Au3 Pt1 Ru2 V2 (Fmmm)
functional: r2SCAN
remark: doubtful: the cell and its end members may not have kept one structure
energy of mixing from VRuPt2 and VRuAu2 in the P4/mmm structure: 26.13 meV/atom